Calculated properties

[PBE] fcc Pt, neutral interstitial Pt, 27 atoms per supercell: density of states N(E) averaged over approximately EF ± 0.4 eV = 1.403 states/eV per atom
[r²SCAN+SOC] NbVW2 (P2/m, No. 10): density of states N(E) averaged over approximately EF ± 0.4 eV = 0.765 states/eV per atom
[PBE+D3(BJ)] Hf2TiSe6 (C2/m, No. 12), In replacing Hf, doped with 25% indium: density of states N(E) averaged over approximately EF ± 0.4 eV = 0.251 states/eV per atom
[PBE] NbW3S7Se (P3m1, No. 156), neutral Se on the S site (site 2 of 7), 36 atoms per supercell: density of states N(E) averaged over approximately EF ± 0.4 eV = 0.192 states/eV per atom
[PBEsol] D022 ZrAl3 (I4/mmm, No. 139), Hg replacing Al (site 2 of 2), 1 out of 27: density of states N(E) averaged over approximately EF ± 0.4 eV = 0.396 states/eV per atom
[PBEsol] TaNbP2 (Imm2), neutral Nb-on-Ta antisite, 32-atom cell: density of states N(E) averaged over approximately EF ± 0.4 eV = 0.290 states/eV per atom
[PBE] MgAl3 (Cmmm, No. 65), Zn replacing Al (next to 8 Al and 4 Mg), 1 out of 24: density of states N(E) averaged over approximately EF ± 0.4 eV = 0.351 states/eV per atom
[PBEsol] Ge2SiC (Pmm2, No. 25) (remark: doubtful: the cell's symmetry or starting geometry may have kept it from a lower structure): density of states N(E) averaged over approximately EF ± 0.4 eV = 0.219 states/eV per atom